We ran r2SCAN on V₃B₂ (space group P4/mbm) (remark: not checked against measurements) and found that its resistivity–mean free path product for transport along a, constant-λ approximation is 17.0 ×10⁻¹⁶ Ω m², its (ρ₀λ)_c, constant mean free path is 10.0 ×10⁻¹⁶ Ω m² and its directionally averaged resistivity–mean free path product, constant-λ approximation is 13.8 ×10⁻¹⁶ Ω m².
We ran HSE06 on L12 YIn₃ (remark: not checked against measurements) and found that its ρ₀λ product (constant mean free path approximation) is 11.2 ×10⁻¹⁶ Ω m².
When Heusler Cu₂TiIn (r2SCAN structure) is calculated with LAK, the ρ₀λ product (constant mean free path approximation) is 12.4 ×10⁻¹⁶ Ω m².
When LaZnSn (space group P6₃/mmc) (r2SCAN structure) is calculated with HSE06, the resistivity–mean free path product for transport along a, constant-λ approximation is 65.4 ×10⁻¹⁶ Ω m², the (ρ₀λ)_c, constant mean free path is 109 ×10⁻¹⁶ Ω m² and the ρ×λ figure of merit (constant mean free path, from the isotropic average of the conductivity tensor) is 75.4 ×10⁻¹⁶ Ω m².
We ran r2SCAN on Cu3Au-type Zr₃In (r2SCAN structure) and found that its ρ₀λ product (constant mean free path approximation) is 14.9 ×10⁻¹⁶ Ω m².
We ran PBEsol on cementite-type Pd₃P (r2SCAN structure, axes c < a < b) and found that its resistivity–mean free path product for transport along a, constant-λ approximation is 16.1 ×10⁻¹⁶ Ω m², its ρ₀λ product along b (constant mean free path approximation) is 18.9 ×10⁻¹⁶ Ω m², its (ρ₀λ)_c, constant mean free path is 16.4 ×10⁻¹⁶ Ω m² and its ρ×λ figure of merit (constant mean free path, from the isotropic average of the conductivity tensor) is 17.0 ×10⁻¹⁶ Ω m².
When YNiSn (space group Pnma) (r2SCAN structure, axes b < a < c) is calculated with HSE06, the resistivity–mean free path product for transport along a, constant-λ approximation is 20.6 ×10⁻¹⁶ Ω m², the ρ₀λ product along b (constant mean free path approximation) is 12.2 ×10⁻¹⁶ Ω m², the (ρ₀λ)_c, constant mean free path is 24.9 ×10⁻¹⁶ Ω m² and the ρ×λ figure of merit (constant mean free path, from the isotropic average of the conductivity tensor) is 17.6 ×10⁻¹⁶ Ω m².
When Sr₃Au₂ (space group R3̄) (r2SCAN structure) is calculated with HSE06, the resistivity–mean free path product for transport along a, constant-λ approximation is 40.0 ×10⁻¹⁶ Ω m², the (ρ₀λ)_c, constant mean free path is 25.5 ×10⁻¹⁶ Ω m² and the ρ×λ figure of merit (constant mean free path, from the isotropic average of the conductivity tensor) is 33.6 ×10⁻¹⁶ Ω m².
We ran HSE06 on W₃CoB₃ (space group Cmcm) (r2SCAN structure, axes a < b < c) and found that its resistivity–mean free path product for transport along a, constant-λ approximation is 20.4 ×10⁻¹⁶ Ω m², its ρ₀λ product along b (constant mean free path approximation) is 28.5 ×10⁻¹⁶ Ω m², its (ρ₀λ)_c, constant mean free path is 14.7 ×10⁻¹⁶ Ω m² and its ρ×λ figure of merit (constant mean free path, from the isotropic average of the conductivity tensor) is 19.7 ×10⁻¹⁶ Ω m².
When Mg₂Tl (space group P6̄2m) (r2SCAN structure) is calculated with r2SCAN+SOC, the resistivity–mean free path product for transport along a, constant-λ approximation is 21.0 ×10⁻¹⁶ Ω m², the (ρ₀λ)_c, constant mean free path is 11.8 ×10⁻¹⁶ Ω m² and the ρ×λ figure of merit (constant mean free path, from the isotropic average of the conductivity tensor) is 16.6 ×10⁻¹⁶ Ω m².
We ran LAK on Heusler LiAg₂In (space group Fm3̄m) (remark: not checked against measurements) and found that its ρ₀λ product (constant mean free path approximation) is 9.48 ×10⁻¹⁶ Ω m².
We ran r2SCAN+SOC on W2CoB2 (space group Immm) (remark: not checked against measurements) and found that its resistivity–mean free path product for transport along a, constant-λ approximation is 10.8 ×10⁻¹⁶ Ω m², its ρ₀λ product along b (constant mean free path approximation) is 8.74 ×10⁻¹⁶ Ω m², its (ρ₀λ)_c, constant mean free path is 15.2 ×10⁻¹⁶ Ω m² and its directionally averaged resistivity–mean free path product, constant-λ approximation is 11.0 ×10⁻¹⁶ Ω m².